First-principles data

When GaPPt5 in P4/mmm is calculated with optB88-vdW, the electronic DOS in a window of about ±0.2 eV centered on the Fermi energy is 0.166 states/eV per atom.
We ran SCAN on 3R-calcium digermanide in R-3m and found that its electronic DOS in a window of about ±0.2 eV centered on the Fermi energy is 0.152 states/eV per atom and its average Fermi velocity is 4.500 10⁵ m/s.
When Cr3Si-type trimolybdenum silicide is calculated with LDA, the electronic DOS in a window of about ±0.2 eV centered on the Fermi energy is 0.489 states/eV per atom.
We ran PBEsol on In in I4/mmm and found that its electronic DOS in a window of about ±0.2 eV centered on the Fermi energy is 0.451 states/eV per atom, its average Fermi velocity is 15.25 10⁵ m/s, its G_VRH is 4.54 GPa, its Hill Young's modulus E_H is 13.18 GPa, its c11 is 49.43 GPa and its c12 is 40.10 GPa. In the lab, In (I4/mmm) shows a shear modulus of 3.73 GPa (face-centred tetragonal), a Young's modulus of 11 GPa (293 K), a C11 of 45.2 GPa (tetragonal, single crystal) and a C12 of 40 GPa (single crystal).
When KSe3Ta in Pm-3m is calculated with PBE, the electronic DOS in a window of about ±0.2 eV centered on the Fermi energy is 0.413 states/eV per atom.
We ran PBEsol on 4H-silver in P6_3/mmc (pressure: 5 GPa) and found that its electronic DOS in a window of about ±0.2 eV centered on the Fermi energy is 0.268 states/eV per atom, its average Fermi velocity is 13.61 10⁵ m/s, its direction-averaged ω_p is 9.066 eV, its in-plane Drude plasma frequency is 9.029 eV, its c-axis unscreened plasma energy is 9.138 eV and its (ρλ)_avg over directions is 8.364 10⁻¹⁶ Ω m². Measurements on Ag (Fm-3m) at ambient pressure find a plasma energy of 9.2 eV (Drude fit with constant interband permittivity), a plasma energy of 9 eV (approximate, Drude plasma energy) and a plasma energy of 9.2 eV (Drude plasma energy).
We ran PW91 on B2 MoTa and found that its electronic DOS in a window of about ±0.2 eV centered on the Fermi energy is 0.624 states/eV per atom, its average Fermi velocity is 7.652 10⁵ m/s, its direction-averaged ω_p is 7.898 eV and its (ρλ)_avg over directions is 6.894 10⁻¹⁶ Ω m².
When GaLaRu in P4/nmm is calculated with PW91, the electronic DOS in a window of about ±0.2 eV centered on the Fermi energy is 0.466 states/eV per atom.